Computed values

bcc Mg, (001) top surface, current in that plane and perpendicular to [100], single crystal with fully diffuse surfaces by r²SCAN + a Boltzmann size-effect model (remark: the phonons aren't converged; the lattice has imaginary phonons at 295 K in one or more functionals) -> thin-film resistivity at 295 K (5 nm thick) 13.5 μΩ cm, thin-film resistivity at 295 K (10 nm thick) 10.3 μΩ cm, thin-film resistivity at 295 K (20 nm thick) 8.32 μΩ cm
SnCu3 (P63/mmc), (10-11) top surface, current in that plane and perpendicular to [-12-10], single crystal with fully diffuse surfaces by r²SCAN + a Boltzmann size-effect model (remark: not checked against measurements; its bulk resistivity comes from a calculation that missed its lab check) -> thin-film resistivity at 295 K (5 nm thick) 18.8 μΩ cm, thin-film resistivity at 295 K (10 nm thick) 13.0 μΩ cm, thin-film resistivity at 295 K (20 nm thick) 9.93 μΩ cm
γ-TiAl (P4/mmm), averaged over orientations, single crystal with fully diffuse surfaces by r²SCAN + a Boltzmann size-effect model (remark: not checked against measurements; its bulk resistivity comes from a calculation that missed its lab check) -> thin-film resistivity at 295 K (5 nm thick) 27.1 μΩ cm, thin-film resistivity at 295 K (10 nm thick) 22.2 μΩ cm, thin-film resistivity at 295 K (20 nm thick) 19.7 μΩ cm, thin-film resistivity at 295 K (50 nm thick) 18.3 μΩ cm
AlB2-type TaB2, (11-20) top surface, current along [0001], single crystal with fully diffuse surfaces by r²SCAN + a Boltzmann size-effect model (remark: not checked against measurements; its bulk resistivity comes from a calculation that missed its lab check) -> thin-film resistivity at 295 K (5 nm thick) 16.8 μΩ cm, thin-film resistivity at 295 K (10 nm thick) 13.8 μΩ cm, thin-film resistivity at 295 K (20 nm thick) 12.4 μΩ cm
MgCu2-type LaAl2, averaged over orientations, single crystal with fully diffuse surfaces by PBEsol + a Boltzmann size-effect model (remark: not checked against measurements; its bulk resistivity comes from a calculation that missed its lab check) -> thin-film resistivity at 295 K (5 nm thick) 65.6 μΩ cm, thin-film resistivity at 295 K (10 nm thick) 57.5 μΩ cm, thin-film resistivity at 295 K (20 nm thick) 53.5 μΩ cm, thin-film resistivity at 295 K (50 nm thick) 51.3 μΩ cm
D022 TaPd3 (I4/mmm), (101) top surface, current along [010], single crystal with fully diffuse surfaces by r²SCAN + a Boltzmann size-effect model (remark: not checked against measurements; its bulk resistivity comes from a calculation that missed its lab check) -> thin-film resistivity at 295 K (5 nm thick) 17.6 μΩ cm, thin-film resistivity at 295 K (10 nm thick) 13.7 μΩ cm, thin-film resistivity at 295 K (20 nm thick) 11.4 μΩ cm
Au2YSi2 (I4/mmm), (001) top surface, current in that plane and perpendicular to [100], single crystal with fully diffuse surfaces by r²SCAN + a Boltzmann size-effect model (remark: not checked against measurements; its bulk resistivity comes from a calculation that missed its lab check) -> thin-film resistivity at 295 K (5 nm thick) 29.5 μΩ cm, thin-film resistivity at 295 K (10 nm thick) 24.5 μΩ cm, thin-film resistivity at 295 K (20 nm thick) 21.6 μΩ cm
Pd2YSi2 (I4/mmm), (111) top surface, current along [1-10], single crystal with fully diffuse surfaces by r²SCAN + a Boltzmann size-effect model (remark: not checked against measurements; its bulk resistivity comes from a calculation that missed its lab check) -> thin-film resistivity at 295 K (5 nm thick) 32.3 μΩ cm, thin-film resistivity at 295 K (10 nm thick) 26.6 μΩ cm, thin-film resistivity at 295 K (20 nm thick) 23.5 μΩ cm
A15 SnMo3, (001) top surface, current in that plane and perpendicular to [100], single crystal with fully diffuse surfaces by r²SCAN + a Boltzmann size-effect model (remark: not checked against measurements; its bulk resistivity comes from a calculation that missed its lab check) -> thin-film resistivity at 295 K (5 nm thick) 27.7 μΩ cm, thin-film resistivity at 295 K (10 nm thick) 22.5 μΩ cm, thin-film resistivity at 295 K (20 nm thick) 19.9 μΩ cm
half-Heusler PtMgSb, (001) top surface, current along [110], single crystal with fully diffuse surfaces by r²SCAN + a Boltzmann size-effect model (remark: not checked against measurements; its bulk resistivity comes from a calculation that missed its lab check) -> thin-film resistivity at 295 K (5 nm thick) 23.2 μΩ cm, thin-film resistivity at 295 K (10 nm thick) 17.6 μΩ cm, thin-film resistivity at 295 K (20 nm thick) 14.5 μΩ cm
Rh3W (P63/mmc), averaged over orientations, single crystal with fully diffuse surfaces by PBEsol + a Boltzmann size-effect model (remark: not checked against measurements; its bulk resistivity comes from a calculation that missed its lab check) -> thin-film resistivity at 295 K (5 nm thick) 30.6 μΩ cm, thin-film resistivity at 295 K (10 nm thick) 24.9 μΩ cm, thin-film resistivity at 295 K (20 nm thick) 21.9 μΩ cm, thin-film resistivity at 295 K (50 nm thick) 20.1 μΩ cm
Al2RhLi (Fm-3m), (001) top surface, current in that plane and perpendicular to [110], single crystal with fully diffuse surfaces by r²SCAN + a Boltzmann size-effect model (remark: not checked against measurements; its bulk resistivity comes from a calculation that missed its lab check) -> thin-film resistivity at 295 K (5 nm thick) 17.2 μΩ cm, thin-film resistivity at 295 K (10 nm thick) 13.1 μΩ cm, thin-film resistivity at 295 K (20 nm thick) 10.8 μΩ cm